Computed values

Fe3CoNi2Sn6 [Cmmm] by LDA (remark: doubtful: it includes the strain energy of another functional's geometry) → FeCoSn2–FeNiSn2 mixing energy (P6/mmm endmembers as reference) -1.119 meV atom⁻¹